Calculated properties

A Ga atom (neighbours O at 1.82, 1.85 and 1.94 Å; nearest metal Zn at 2.84 Å; 1.83 Å from the defect) with the most spin in its sphere at an O vacancy holding one H (charge 0; as H on metal; the missing O was bonded to 1 In, 1 Ga and 2 Zn; nearest metals Ga at 1.8 Å, Zn at 2.1 Å, In at 2.4 Å, Zn at 2.5 Å and Ga at 3.5 Å) in a-InGaZnO4 cooled at a rate of 3 × 10¹² K/s was studied in LAK on r2SCAN geometries (remark: a learned potential made the glass; it may ionize in a larger cell; this form is never the stable one in HSE06), where its spin-up minus spin-down s-electron count in the atomic PAW sphere equals 0.084 electrons, its spin-up minus spin-down p occupancy of the atom's PAW sphere equals 0.094 electrons and its d-projected spin population within the atomic PAW sphere equals 0.011 electrons.